DFT results

PBEsol at r2SCAN's lattice gives B on Ga's site next to interstitial Ga in wurtzite GaN (P63mc) (charge +1, Cs symmetry) a B-N bond distance at the defect site of 1.284 Å.